{"formula": "orthorhombic HfO2 (hafnium oxide)", "sg": "Pca21", "case": "Si(i) defect, in the lowest-energy configuration along its migration path", "xc": "PBEsol", "remark": "a rival form or path lies close; not checked against measurements", "lowest principal value of the elastic dipole (positive if it expands the crystal) (charge +4, Fermi level at the valence band top) [eV]": 9.1, "middle principal value of the elastic dipole (positive if it expands the crystal) (charge +4, Fermi level at the valence band top) [eV]": 17.2, "highest principal value of the elastic dipole (positive if it expands the crystal) (charge +4, Fermi level at the valence band top) [eV]": 40.9}